First-principles data

Formula	Space group	System	Method	Remark	Result	observed
PtCo3Al4	P4/mmm	+1.5% uniaxial strain along [110]	WC	-	589 nm reflectivity 47.31 %; RI at 589 nm 2.650; absorption index k at 589 nm 2.607; RI at 193 nm 2.159; absorption index k at 193 nm 2.339	-
Ta2B	I4/mcm, no. 140	under biaxial strain of +4.5% in the (001) plane, other dimensions fixed	DFT (PBEsol)	-	589 nm reflectivity 49.62 %; RI at 589 nm 3.802; absorption index k at 589 nm 2.670; RI at 193 nm 2.619; absorption index k at 193 nm 2.322	-
3R-NbS2	R3m	at 2 GPa	rev-vdW-DF2	-	589 nm reflectivity 29.81 %; RI at 589 nm 3.382; absorption index k at 589 nm 0.266; RI at 193 nm 1.729; absorption index k at 193 nm 2.329	-
TiSe	Pnma, no. 62	biaxially strained by -3.6% in the (001) plane	GAM	-	589 nm reflectivity 47.46 %; RI at 589 nm 2.909; absorption index k at 589 nm 2.621; RI at 193 nm 1.630; absorption index k at 193 nm 2.444	-
VPt8	I4/mmm, no. 139	-	TASK	-	589 nm reflectivity 76.05 %; RI at 589 nm 2.614; absorption index k at 589 nm 5.531; RI at 193 nm 1.185; absorption index k at 193 nm 1.667	-
YPd5Se	P4/mmm, no. 123	ε_[001] = +3%, uniaxial	r2SCAN meta-GGA	-	589 nm reflectivity 53.63 %; RI at 589 nm 3.095; absorption index k at 589 nm 3.151; RI at 193 nm 1.268; absorption index k at 193 nm 1.791	-
NiSbSn	R-3m, no. 166	-	DFT (PBEsol)	-	589 nm reflectivity 63.38 %; RI at 589 nm 2.594; absorption index k at 589 nm 3.927; RI at 193 nm 0.994; absorption index k at 193 nm 2.425	-
Ti3Fe4Ga	P4/mmm, no. 123	-	SCAN	-	589 nm reflectivity 55.39 %; RI at 589 nm 5.107; absorption index k at 589 nm 2.914; RI at 193 nm 1.067; absorption index k at 193 nm 2.471	-
TaW2B4	Immm	+3.38% shear strain between [100] and [010]	r2SCAN meta-GGA	doubtful: the differences between the cells may be largely numerical noise or rounding	589 nm reflectivity 68.05 %; RI at 589 nm 2.779; RI at 193 nm 2.198	-
AgCu2GaS4	Pmn21	-3% uniaxial strain along [001], other dimensions held	DFT (PBEsol)	-	589 nm reflectivity 4.060 %; RI at 589 nm 1.356; absorption index k at 589 nm 0.321; RI at 193 nm 2.195; absorption index k at 193 nm 1.593	-
AgAlTe2	Amm2, no. 38	-	SOGGA	-	589 nm reflectivity 31.39 %; RI at 589 nm 3.397; absorption index k at 589 nm 0.686; RI at 193 nm 1.257; absorption index k at 193 nm 2.030	-
Mg4NiPd2Ag	R-3m, no. 166	-	DFT (PBEsol)	-	589 nm reflectivity 67.20 %; RI at 589 nm 1.417; absorption index k at 589 nm 3.383; RI at 193 nm 1.022; absorption index k at 193 nm 1.316	-
cubic SrTiO3	-	-	HSE06 hybrid DFT	doubtful: two programs disagree under PBEsol	589 nm reflectivity 14.42 %; absorption index k at 193 nm 1.534	-
Mg4TiAg5	P4/mmm, no. 123	-	DFT (PBEsol)	-	589 nm reflectivity 68.30 %; RI at 589 nm 2.021; absorption index k at 589 nm 4.047; RI at 193 nm 0.866; absorption index k at 193 nm 1.540	-
CdAl2GeO6	P-3m1, no. 164	-	SOGGA	-	589 nm reflectivity 10.84 %; RI at 589 nm 1.980; absorption index k at 589 nm 0.052; RI at 193 nm 2.151; absorption index k at 193 nm 0.546	-
LaNi4Si	Cmmm, no. 65	-	v2-sregTM	-	589 nm reflectivity 59.77 %; RI at 589 nm 2.417; absorption index k at 589 nm 3.515; RI at 193 nm 1.502; absorption index k at 193 nm 1.887	-
MnO	P63mc, no. 186	in the CdO lattice	r2SCAN meta-GGA	-	589 nm reflectivity 9.971 %; RI at 589 nm 1.868; absorption index k at 589 nm 0.272; RI at 193 nm 2.081; absorption index k at 193 nm 1.545	unstrained MnO (Fm-3m): refractive index = 2.16 (at 589 nm, 298 K)
wadsleyite (Mg2SiO4)	Imma	-	HSE06+BSE	-	589 nm reflectivity 7.233 %; RI at 589 nm 1.736	refractive index = 1.702 (β, polycrystal, at 589 nm, mean index, very fine-grained pseudo-isotropic sample)
Y2Ga4ScAlN8	Amm2, no. 38	ε_[001] = -3%, uniaxial	HSE06+BSE	-	589 nm reflectivity 19.97 %; RI at 589 nm 2.616	-
CdPbSeTe	P4/nmm, no. 129	at 2 GPa	r2SCAN meta-GGA	doubtful	589 nm reflectivity 47.76 %; RI at 589 nm 4.345; absorption index k at 589 nm 2.168	-
Nb2Au	I4/mcm, no. 140	-	revTPSS	-	589 nm reflectivity 59.04 %; RI at 589 nm 3.245; absorption index k at 589 nm 3.697; RI at 193 nm 1.663; absorption index k at 193 nm 1.670	-
HfSn2	Cmcm	+4.5% shear strain between [001] and [010]	MS2	-	589 nm reflectivity 58.46 %; RI at 589 nm 4.039; absorption index k at 589 nm 3.674; RI at 193 nm 0.959; absorption index k at 193 nm 2.828	-
MgPt4Zn3	I4/mmm, no. 139	-	r2SCAN meta-GGA	-	589 nm reflectivity 56.89 %; RI at 589 nm 2.281; absorption index k at 589 nm 3.225; RI at 193 nm 1.609; absorption index k at 193 nm 1.869	-
Mg2Ga2O5	P63/mmc, no. 194	-	SCAN	-	589 nm reflectivity 9.538 %; RI at 589 nm 1.894; absorption index k at 589 nm 0.000; RI at 193 nm 2.052; absorption index k at 193 nm 0.326	-